Relaxed structures from a DFT study of Sc on Si's site at the C core of the Frank partial of vacancy type in SiC (P63mc)

They can include metastable forms and reference structures, such as a clean host or a free molecule. Learned potentials proposed many of the starting structures, and made any amorphous part.

The defect in the dipole's cell (C360ScSi359, net moment 1 μB), relaxed in r2SCAN:
720
Lattice="15.9459 -19.0004 0.0069 16.0182 19.0004 0.1043 0 0 12.3107" pbc="T T T"
C 15.935 -9.072 0.032
C 14.198 -6.489 0.049
C 21.251 -8.986 0.053
Si 19.472 -8.428 0.05
C 19.481 -6.541 0.072
Si 15.983 -5.929 0.068
Si 21.236 -5.861 0.075
C 16.033 -4.058 0.102
C 21.253 -3.996 0.094
C 10.72 -3.722 0.063
Si 17.796 -3.436 0.109
Si 12.556 -3.344 0.099
C 17.874 -1.563 0.148
C 8.982 2.87 0.115
Si 10.732 3.751 0.146
Si 21.247 3.989 0.146
Si 16.031 4.056 0.149
C 10.689 5.609 0.112
Si 7.116 5.77 0.066
C 21.274 5.849 0.107
C 16.009 5.929 0.121
Si 12.458 6.377 0.115
Si 17.77 6.57 0.115
C 7.125 7.672 0.062
C 12.468 8.255 0.095
C 17.767 8.462 0.091
Si 10.661 8.688 0.085
Si 15.991 9.077 0.09
C 10.664 10.568 0.065
C 12.7 -1.517 0.179
Si 10.993 -0.883 0.223
Si 16.134 -0.935 0.157
Si 21.358 -0.913 0.15
C 16.123 0.93 0.188
Si 14.387 1.549 0.199
Si 19.538 1.551 0.219
C 14.292 3.409 0.156
C 19.491 3.421 0.154
C 11.024 0.908 0.268
C 21.274 0.916 0.302
Si 9.206 1.022 0.354
Sc 6.388 0.324 1.058
C 25.256 0.461 1.348
C 8.008 -3.348 1.407
Si 4.434 -2.3 1.444
C 4.332 -0.416 1.408
Si 0.775 0.323 1.441
C 16.778 -16.751 1.48
C 18.615 -14.19 1.529
C 13.232 -14.038 1.505
Si 15.031 -13.488 1.519
C 15.042 -11.569 1.546
C 9.73 -11.102 1.52
Si 13.286 -10.824 1.539
C 7.945 -8.394 1.503
Si 11.516 -8.153 1.54
C 6.167 -5.683 1.483
Si 7.975 -5.246 1.465
C 2.611 -2.928 1.454
Si 24.227 -1.103 1.54
C 30.881 -0.307 1.544
Si 27.183 0.531 1.483
C 6.348 2.536 1.525
Si 2.663 2.884 1.489
Si 20.399 -13.49 1.559
C 20.397 -11.566 1.577
Si 18.604 -10.986 1.566
C 18.596 -9.088 1.583
C 13.267 -8.932 1.556
C 23.925 -8.739 1.602
Si 16.828 -8.453 1.578
Si 22.118 -8.298 1.598
C 16.844 -6.564 1.603
C 22.118 -6.431 1.611
C 11.524 -6.272 1.558
Si 18.61 -5.933 1.614
Si 13.342 -5.836 1.591
Si 23.866 -5.708 1.602
C 18.647 -4.061 1.641
C 13.401 -3.986 1.635
C 23.843 -3.888 1.599
Si 15.185 -3.419 1.647
Si 20.397 -3.402 1.642
Si 9.819 -3.03 1.602
Si 25.497 -2.975 1.594
C 29.106 -2.934 1.57
C 27.363 2.52 1.566
Si 29.186 3.025 1.581
Si 8.021 3.369 1.634
Si 23.876 3.799 1.578
C 8.045 5.263 1.617
C 23.931 5.645 1.59
Si 25.753 6.001 1.604
Si 9.779 6.116 1.644
Si 20.414 6.506 1.643
C 9.8 7.994 1.627
Si 7.982 8.385 1.606
C 15.123 8.422 1.634
C 20.416 8.388 1.623
Si 23.993 8.718 1.61
Si 13.329 8.943 1.63
Si 18.655 9.076 1.626
C 13.319 10.841 1.608
C 18.641 10.973 1.608
Si 11.511 11.301 1.603
Si 22.201 11.409 1.605
Si 16.855 11.629 1.606
C 11.495 13.216 1.591
C 16.835 13.546 1.587
Si 13.216 14.088 1.583
Si 18.63 14.165 1.583
Si 14.967 16.753 1.56
C 15.277 -1.554 1.694
C 20.491 -1.542 1.683
Si 13.55 -0.918 1.717
Si 18.732 -0.936 1.691
C 13.556 0.925 1.742
C 18.694 0.928 1.748
Si 16.957 1.562 1.725
C 11.675 3.319 1.694
C 16.894 3.438 1.691
C 22.091 3.359 1.689
Si 13.408 3.99 1.689
Si 18.64 4.055 1.688
C 13.37 5.841 1.659
C 18.639 5.93 1.657
Si 15.124 6.536 1.656
C 9.934 -1.19 1.773
Si 11.813 1.505 1.79
Si 22.166 1.514 1.88
C 8.706 -0.113 2.038
C 7.319 -0.669 2.662
Si 24.476 1.275 2.833
Si 7.181 -2.541 2.909
Si 3.527 0.292 2.933
C 14.037 -16.692 3.011
Si 15.871 -16.097 3.023
Si 12.381 -13.299 3.048
Si 8.848 -7.859 3.043
C 8.836 -5.963 3.023
Si 5.309 -4.955 3.015
C 5.34 -3.023 2.981
C 1.678 -0.325 2.983
C 28.054 -0.27 3.045
C 3.582 2.246 3.016
Si 5.397 2.977 3.043
C 15.911 -14.17 3.054
Si 17.711 -13.55 3.071
C 17.716 -11.63 3.099
C 12.383 -11.386 3.073
Si 15.942 -10.967 3.091
Si 21.26 -10.871 3.128
Si 10.637 -10.574 3.062
C 15.935 -9.072 3.11
C 21.251 -8.985 3.132
C 10.602 -8.683 3.072
Si 14.179 -8.367 3.102
Si 19.472 -8.427 3.128
Si 24.799 -8.036 3.142
C 14.198 -6.489 3.127
C 19.481 -6.541 3.149
C 24.8 -6.166 3.14
Si 15.983 -5.929 3.145
Si 10.662 -5.58 3.095
Si 26.521 -5.266 3.136
C 10.711 -3.713 3.142
Si 22.991 -3.314 3.137
C 26.491 -3.337 3.13
Si 28.156 -2.334 3.104
C 23.155 -1.419 3.111
Si 29.954 0.355 3.081
C 24.696 3.092 3.096
Si 26.543 3.324 3.115
C 5.364 4.929 3.107
C 26.6 5.245 3.139
Si 7.112 5.769 3.147
Si 23.073 6.327 3.141
C 7.125 7.673 3.145
C 23.075 8.2 3.147
C 10.664 10.568 3.144
C 21.303 10.84 3.146
C 15.973 10.978 3.149
Si 14.174 11.552 3.144
Si 19.536 11.582 3.144
C 14.144 13.492 3.126
C 19.525 13.498 3.125
Si 15.925 14.185 3.121
C 15.894 16.113 3.103
Si 17.717 16.747 3.092
Si 21.236 -5.861 3.153
C 16.033 -4.058 3.179
C 21.253 -3.996 3.172
Si 17.796 -3.436 3.186
Si 12.548 -3.34 3.176
C 17.873 -1.563 3.225
Si 16.133 -0.935 3.233
Si 21.359 -0.913 3.227
C 8.986 2.878 3.186
C 14.291 3.409 3.232
C 19.491 3.421 3.231
Si 10.728 3.751 3.222
Si 21.248 3.989 3.224
Si 16.031 4.057 3.225
C 10.69 5.61 3.189
C 21.274 5.849 3.184
C 16.009 5.929 3.199
Si 12.457 6.377 3.194
Si 17.77 6.57 3.192
C 12.468 8.255 3.173
C 17.767 8.462 3.169
Si 10.661 8.688 3.164
Si 21.32 8.952 3.158
Si 15.991 9.077 3.169
C 12.68 -1.512 3.253
Si 10.964 -0.876 3.296
C 11.022 0.913 3.349
C 16.121 0.93 3.262
Si 14.384 1.55 3.272
Si 19.539 1.552 3.296
C 21.275 0.917 3.38
Si 9.2 1.032 3.444
Si 6.33 0.212 4.262
C 4.474 -0.364 4.439
C 25.256 0.462 4.426
Si 7.971 -5.243 4.547
C 7.999 -3.352 4.491
C 2.622 -2.906 4.53
Si 4.452 -2.313 4.502
Si 0.77 0.323 4.519
C 16.776 -16.751 4.559
C 18.613 -14.192 4.609
C 13.231 -14.038 4.583
Si 15.03 -13.488 4.596
Si 20.395 -13.488 4.64
C 15.041 -11.569 4.624
C 9.73 -11.102 4.598
Si 18.603 -10.985 4.646
Si 13.285 -10.824 4.616
C 13.267 -8.932 4.633
C 7.945 -8.394 4.581
Si 11.515 -8.152 4.617
C 11.523 -6.27 4.633
C 6.164 -5.686 4.56
C 29.106 -2.934 4.649
Si 24.227 -1.103 4.618
C 30.878 -0.307 4.628
Si 27.183 0.531 4.561
C 6.342 2.306 4.559
C 27.363 2.52 4.644
Si 2.661 2.882 4.556
Si 14.967 16.754 4.639
C 20.395 -11.565 4.663
C 18.596 -9.088 4.661
C 23.925 -8.74 4.681
Si 16.829 -8.453 4.656
Si 22.118 -8.299 4.676
C 16.845 -6.565 4.68
C 22.118 -6.432 4.689
Si 18.611 -5.934 4.691
Si 13.342 -5.835 4.667
Si 23.866 -5.708 4.68
C 18.648 -4.061 4.718
C 13.4 -3.984 4.71
C 23.843 -3.888 4.677
Si 15.184 -3.418 4.722
Si 20.397 -3.402 4.719
Si 9.81 -3.022 4.683
Si 25.497 -2.975 4.672
Si 29.186 3.025 4.659
Si 8.03 3.315 4.7
Si 23.876 3.799 4.656
C 8.028 5.227 4.695
C 23.931 5.644 4.668
C 13.371 5.841 4.737
C 18.639 5.93 4.735
Si 25.753 6.001 4.681
Si 9.775 6.102 4.72
Si 15.125 6.536 4.734
Si 20.414 6.507 4.721
C 9.796 7.986 4.704
Si 7.981 8.383 4.685
C 15.123 8.422 4.712
C 20.416 8.388 4.701
Si 23.993 8.718 4.688
Si 13.329 8.943 4.708
Si 18.654 9.075 4.704
C 13.319 10.842 4.687
C 18.64 10.972 4.687
Si 11.511 11.301 4.681
Si 22.201 11.408 4.683
Si 16.857 11.632 4.684
C 11.495 13.216 4.669
C 16.839 13.553 4.664
Si 13.216 14.088 4.661
Si 18.637 14.171 4.658
C 15.274 -1.553 4.768
C 20.491 -1.542 4.76
Si 13.546 -0.917 4.789
Si 18.733 -0.936 4.767
C 13.561 0.926 4.818
C 18.695 0.928 4.824
Si 16.958 1.563 4.8
C 11.677 3.32 4.771
C 16.894 3.438 4.767
C 22.091 3.359 4.767
Si 13.408 3.99 4.766
Si 18.64 4.055 4.765
C 9.934 -1.183 4.871
Si 11.821 1.505 4.862
Si 22.166 1.514 4.958
C 8.753 -0.076 5.118
C 7.275 -0.557 5.663
Si 24.476 1.275 5.912
Si 7.179 -2.522 5.971
C 1.713 -0.324 6.045
Si 3.56 0.305 6.005
C 14.037 -16.692 6.09
Si 15.871 -16.097 6.101
C 15.91 -14.171 6.133
Si 17.709 -13.552 6.148
Si 12.381 -13.299 6.126
Si 10.637 -10.574 6.139
C 10.602 -8.684 6.149
Si 8.848 -7.86 6.12
C 8.838 -5.965 6.099
Si 5.314 -4.953 6.089
C 5.345 -3.008 6.053
C 28.054 -0.27 6.125
C 3.584 2.24 6.089
Si 5.399 2.918 6.106
C 17.714 -11.632 6.177
C 12.383 -11.386 6.151
Si 15.941 -10.968 6.169
Si 21.262 -10.874 6.205
C 15.936 -9.072 6.188
C 21.253 -8.987 6.211
Si 14.18 -8.368 6.179
Si 19.473 -8.429 6.206
Si 24.799 -8.036 6.22
C 14.199 -6.49 6.202
C 19.481 -6.542 6.227
C 24.8 -6.166 6.218
Si 15.984 -5.929 6.221
Si 21.236 -5.861 6.231
Si 10.664 -5.58 6.171
Si 26.522 -5.266 6.214
C 21.253 -3.996 6.25
C 10.714 -3.713 6.216
Si 22.991 -3.314 6.215
C 26.492 -3.337 6.208
Si 28.156 -2.333 6.182
C 23.154 -1.418 6.189
Si 29.954 0.355 6.161
C 24.696 3.092 6.174
Si 26.542 3.324 6.193
C 5.378 4.883 6.164
C 26.6 5.245 6.216
Si 7.114 5.753 6.221
Si 23.073 6.326 6.218
C 7.125 7.661 6.221
C 23.075 8.199 6.225
C 17.768 8.462 6.248
Si 10.659 8.684 6.241
Si 21.32 8.952 6.236
Si 15.992 9.078 6.247
C 10.663 10.565 6.222
C 21.303 10.841 6.225
C 15.974 10.981 6.227
Si 14.175 11.553 6.222
Si 19.538 11.584 6.222
C 14.147 13.494 6.203
C 19.528 13.504 6.202
Si 15.929 14.188 6.2
C 15.901 16.117 6.18
Si 17.726 16.75 6.17
C 16.034 -4.059 6.255
Si 17.797 -3.436 6.262
Si 12.552 -3.341 6.252
C 17.875 -1.563 6.3
C 12.69 -1.513 6.331
Si 16.136 -0.935 6.306
Si 21.358 -0.913 6.305
C 16.126 0.93 6.338
Si 14.391 1.551 6.346
C 8.989 2.872 6.268
C 14.293 3.41 6.308
C 19.491 3.421 6.309
Si 10.734 3.752 6.299
Si 21.247 3.989 6.301
Si 16.032 4.057 6.303
C 10.689 5.608 6.267
C 21.274 5.849 6.262
C 16.01 5.93 6.276
Si 12.458 6.377 6.271
Si 17.77 6.571 6.27
C 12.468 8.255 6.251
Si 10.979 -0.874 6.375
C 11.046 0.915 6.43
Si 19.538 1.551 6.374
C 21.274 0.916 6.457
Si 9.233 1.038 6.529
Si 6.344 0.238 7.349
C 4.493 -0.356 7.517
C 25.255 0.462 7.503
C 16.782 -16.751 7.635
C 6.168 -5.68 7.636
Si 7.975 -5.237 7.616
C 8.005 -3.33 7.557
C 2.63 -2.901 7.608
Si 4.46 -2.309 7.582
Si 0.791 0.325 7.593
Si 27.181 0.531 7.639
C 6.348 2.294 7.641
Si 2.664 2.88 7.635
C 18.616 -14.197 7.684
C 13.231 -14.038 7.661
Si 15.029 -13.488 7.674
Si 20.404 -13.512 7.708
C 15.04 -11.569 7.702
C 20.4 -11.582 7.734
C 9.73 -11.102 7.675
Si 18.606 -10.992 7.721
Si 13.285 -10.824 7.694
C 18.598 -9.092 7.738
C 13.268 -8.933 7.71
Si 16.83 -8.455 7.733
C 7.944 -8.396 7.657
Si 11.517 -8.154 7.693
C 11.527 -6.273 7.707
Si 13.345 -5.837 7.742
Si 25.497 -2.974 7.75
C 29.109 -2.932 7.726
Si 24.227 -1.102 7.696
C 30.892 -0.305 7.702
C 27.363 2.52 7.722
Si 29.185 3.026 7.737
Si 23.876 3.799 7.734
C 23.931 5.644 7.745
C 11.497 13.216 7.746
C 16.842 13.556 7.742
Si 13.218 14.089 7.739
Si 18.641 14.173 7.737
Si 14.972 16.756 7.716
C 23.925 -8.743 7.757
Si 22.119 -8.298 7.753
C 16.845 -6.566 7.758
C 22.119 -6.431 7.767
Si 18.611 -5.934 7.769
Si 23.866 -5.707 7.757
C 18.647 -4.061 7.796
C 13.406 -3.987 7.783
C 23.843 -3.888 7.754
Si 15.189 -3.419 7.798
Si 20.397 -3.402 7.797
Si 9.822 -3.026 7.758
C 15.287 -1.555 7.842
C 20.491 -1.542 7.837
Si 18.732 -0.936 7.845
Si 8.035 3.314 7.78
C 11.682 3.323 7.849
C 16.894 3.438 7.846
C 22.09 3.359 7.845
Si 13.413 3.992 7.843
Si 18.64 4.055 7.843
C 8.028 5.222 7.773
C 13.372 5.842 7.814
C 18.64 5.93 7.813
Si 25.753 6.001 7.759
Si 9.776 6.101 7.798
Si 15.126 6.537 7.811
Si 20.414 6.507 7.799
C 9.796 7.984 7.782
Si 7.981 8.379 7.761
C 15.123 8.423 7.79
C 20.416 8.388 7.779
Si 23.992 8.717 7.765
Si 13.33 8.943 7.786
Si 18.655 9.076 7.782
C 13.32 10.842 7.764
C 18.642 10.975 7.765
Si 11.511 11.301 7.758
Si 22.203 11.409 7.76
Si 16.859 11.634 7.762
C 9.951 -1.189 7.949
Si 13.564 -0.917 7.861
C 13.577 0.925 7.895
C 18.694 0.928 7.902
Si 11.844 1.511 7.936
Si 16.957 1.562 7.879
Si 22.165 1.514 8.036
C 8.765 -0.105 8.194
C 7.31 -0.574 8.701
Si 24.475 1.275 8.989
C 5.354 -3.004 9.132
Si 7.191 -2.529 9.054
C 1.725 -0.323 9.126
Si 3.573 0.31 9.096
C 14.039 -16.691 9.166
Si 15.873 -16.096 9.178
C 15.911 -14.171 9.208
Si 17.71 -13.553 9.225
Si 12.381 -13.299 9.203
C 12.383 -11.386 9.228
Si 15.941 -10.968 9.245
Si 10.637 -10.574 9.217
C 10.603 -8.684 9.226
Si 8.85 -7.863 9.194
C 8.843 -5.968 9.169
Si 10.67 -5.587 9.244
Si 5.318 -4.952 9.169
C 28.055 -0.269 9.199
Si 29.956 0.356 9.234
C 3.589 2.24 9.171
Si 5.401 2.916 9.194
C 5.381 4.879 9.242
C 17.715 -11.633 9.252
Si 21.262 -10.874 9.277
C 15.936 -9.072 9.265
C 21.253 -8.988 9.285
Si 14.179 -8.368 9.256
Si 19.473 -8.429 9.283
Si 24.799 -8.036 9.297
C 14.199 -6.49 9.281
C 19.481 -6.542 9.305
C 24.8 -6.166 9.295
Si 15.984 -5.929 9.299
Si 21.236 -5.861 9.308
Si 26.522 -5.266 9.291
C 16.034 -4.059 9.333
C 21.253 -3.996 9.328
C 10.727 -3.725 9.285
Si 17.797 -3.436 9.341
Si 12.563 -3.346 9.325
Si 22.991 -3.314 9.292
C 26.492 -3.336 9.285
Si 28.157 -2.332 9.259
C 23.154 -1.418 9.267
C 8.994 2.869 9.347
C 24.696 3.093 9.251
Si 26.542 3.324 9.27
C 26.6 5.246 9.294
C 10.689 5.608 9.345
Si 7.115 5.754 9.299
C 21.274 5.849 9.34
Si 23.073 6.326 9.296
Si 12.459 6.378 9.348
Si 17.77 6.571 9.348
C 7.125 7.66 9.298
C 23.075 8.2 9.303
C 12.468 8.255 9.328
C 17.768 8.463 9.325
Si 10.66 8.685 9.318
Si 21.321 8.953 9.313
Si 15.992 9.079 9.324
C 10.663 10.565 9.299
C 21.304 10.843 9.302
C 15.975 10.982 9.304
Si 14.176 11.554 9.299
Si 19.539 11.586 9.3
C 14.149 13.495 9.281
C 19.532 13.507 9.28
Si 15.931 14.189 9.278
C 15.906 16.119 9.258
Si 17.733 16.752 9.251
C 17.875 -1.563 9.38
C 12.718 -1.52 9.4
Si 11.021 -0.879 9.438
Si 16.136 -0.936 9.387
Si 21.358 -0.913 9.383
C 16.125 0.929 9.42
Si 14.391 1.55 9.429
C 14.293 3.409 9.388
C 19.491 3.421 9.387
Si 10.74 3.753 9.377
Si 21.247 3.989 9.379
Si 16.032 4.056 9.381
C 16.01 5.929 9.354
C 11.068 0.913 9.493
C 21.273 0.916 9.535
Si 19.537 1.551 9.452
Si 9.268 1.041 9.586
Si 6.359 0.249 10.419
C 8.031 -3.364 10.622
C 4.516 -0.355 10.616
C 25.256 0.461 10.581
C 16.782 -16.75 10.712
C 13.232 -14.038 10.738
C 7.946 -8.394 10.735
C 6.171 -5.68 10.715
Si 7.985 -5.255 10.69
C 2.636 -2.898 10.688
Si 4.471 -2.309 10.667
Si 0.779 0.325 10.668
Si 27.183 0.531 10.715
C 6.357 2.301 10.741
Si 2.667 2.881 10.721
C 18.616 -14.194 10.76
Si 15.03 -13.488 10.752
Si 20.397 -13.492 10.78
C 15.041 -11.569 10.779
C 20.396 -11.568 10.804
C 9.73 -11.102 10.753
Si 18.603 -10.987 10.796
Si 13.286 -10.824 10.771
C 18.596 -9.088 10.816
C 13.268 -8.933 10.788
C 23.925 -8.74 10.834
Si 16.829 -8.453 10.811
Si 22.118 -8.299 10.83
Si 11.516 -8.154 10.772
C 16.844 -6.564 10.836
C 22.118 -6.432 10.844
C 11.525 -6.273 10.788
Si 18.61 -5.934 10.847
Si 13.343 -5.837 10.822
Si 23.866 -5.708 10.834
C 23.843 -3.888 10.832
Si 9.847 -3.045 10.825
Si 25.497 -2.975 10.827
C 29.108 -2.933 10.802
Si 24.227 -1.102 10.773
C 30.885 -0.305 10.774
C 27.364 2.52 10.799
Si 29.186 3.026 10.814
Si 23.876 3.799 10.811
C 23.931 5.645 10.823
Si 25.753 6.001 10.837
Si 7.981 8.383 10.838
Si 23.993 8.718 10.843
C 13.319 10.842 10.841
C 18.642 10.975 10.842
Si 11.511 11.301 10.835
Si 22.203 11.41 10.839
Si 16.859 11.634 10.839
C 11.496 13.216 10.823
C 16.844 13.557 10.821
Si 13.217 14.089 10.816
Si 18.643 14.175 10.816
Si 14.97 16.755 10.793
C 18.647 -4.061 10.874
C 13.404 -3.986 10.865
Si 15.187 -3.419 10.878
Si 20.397 -3.402 10.875
C 15.283 -1.555 10.925
C 20.49 -1.542 10.916
Si 13.558 -0.92 10.947
Si 18.732 -0.936 10.924
Si 8.041 3.32 10.864
C 11.678 3.32 10.929
C 16.894 3.438 10.924
C 22.091 3.359 10.922
Si 13.411 3.991 10.923
Si 18.64 4.055 10.921
C 8.028 5.227 10.851
C 13.371 5.841 10.892
C 18.64 5.93 10.89
Si 9.777 6.103 10.877
Si 15.126 6.536 10.889
Si 20.414 6.507 10.877
C 9.797 7.986 10.86
C 15.123 8.422 10.866
C 20.416 8.388 10.856
Si 13.329 8.943 10.863
Si 18.655 9.077 10.86
C 10.022 -1.213 10.992
C 13.567 0.923 10.979
C 18.694 0.928 10.981
Si 11.83 1.507 11.021
Si 16.958 1.562 10.959
Si 22.166 1.514 11.113
C 8.841 -0.179 11.168
C 7.485 -0.695 11.563
Si 7.22 -2.563 12.116
Si 24.476 1.275 12.067
C 14.038 -16.691 12.243
Si 5.32 -4.947 12.249
C 5.363 -2.992 12.213
C 1.691 -0.324 12.191
Si 3.538 0.297 12.203
Si 15.872 -16.097 12.256
C 15.912 -14.17 12.286
Si 17.712 -13.551 12.303
Si 12.381 -13.299 12.281
C 17.716 -11.63 12.33
C 12.384 -11.386 12.306
Si 15.942 -10.968 12.323
Si 10.637 -10.574 12.295
C 10.603 -8.684 12.305
Si 14.179 -8.368 12.335
Si 8.85 -7.862 12.275
C 8.84 -5.967 12.253
Si 10.667 -5.586 12.328
Si 28.156 -2.333 12.336
C 23.154 -1.419 12.344
C 28.055 -0.27 12.277
Si 29.955 0.355 12.312
C 3.591 2.247 12.255
Si 5.4 2.983 12.298
C 24.696 3.092 12.329
Si 26.542 3.324 12.348
C 5.368 4.927 12.305
C 15.898 16.115 12.334
Si 17.724 16.747 12.331
Si 21.26 -10.872 12.355
Si 24.799 -8.036 12.374
C 24.8 -6.166 12.372
Si 26.521 -5.266 12.369
Si 22.991 -3.314 12.37
C 26.492 -3.337 12.363
C 26.6 5.246 12.372
Si 23.073 6.327 12.374
C 23.076 8.2 12.38
Si 21.321 8.953 12.391
C 21.304 10.842 12.379
C 15.973 10.979 12.38
Si 14.174 11.553 12.376
Si 19.54 11.586 12.377
C 14.146 13.493 12.358
C 19.533 13.507 12.359
Si 15.927 14.186 12.356
